Computed values

Crystal  Symmetry  Case  Method  Remark  IP [eV]  expt.
HgS  P42/mnm  (110) surface, 12.7 Å film  LDA  -  5.8  HgS (phase not stated): ionisation energy = 5.9 eV (photoelectric threshold)
orthorhombic SrCrMn2F8  Cmmm, no. 65  (100) facet, t_film = 10.5 Å  HSE06  not the ground state  5.0  -
orthorhombic Ba2CdBi2  Cmc21, no. 36  (100) facet, t_film = 5.0 Å  r2SCAN  -  2.8  -
orthorhombic SiP2  Pnma  sheet, 3 layers  EV93  -  5.4  -